Computed values

* CdZn7As8O28 (P1, triclinic): PBEsol density 5.11 g/cm³
* TaMoC (P31m, trigonal): r2SCAN density 12.24 g/cm³, energy above competing phases 46 meV/atom, cohesive energy 7.49 eV/atom, states at Fermi level 0.39 per eV per atom
* Zr5In4 (I4/mmm): r2SCAN density 7.51 g/cm³, energy above competing phases 81 meV/atom, cohesive energy 4.55 eV/atom, states at Fermi level 0.55 per eV per atom
* Cd2ZnTe2Se (Cmc21, orthorhombic): r²SCAN+rVV10 density 5.74 g/cm³, energy above competing phases 30 meV/atom, cohesive energy 2.60 eV/atom
* Pt3Cd7 (Imm2): r2SCAN density 10.30 g/cm³, energy above competing phases 46 meV/atom
* PtReN2 (P-6m2, hexagonal): r2SCAN density 15.28 g/cm³, energy above competing phases -118 meV/atom, cohesive energy 5.93 eV/atom, states at Fermi level 0.13 per eV per atom
* K2Pt2In (P-3m1): r²SCAN+rVV10 density 5.31 g/cm³, energy above competing phases 63 meV/atom, cohesive energy 3.62 eV/atom, states at Fermi level 0.62 per eV per atom
* Zn2Al3Sb3Te2 (C2, monoclinic): r2SCAN density 4.74 g/cm³, energy above competing phases 28 meV/atom, cohesive energy 2.95 eV/atom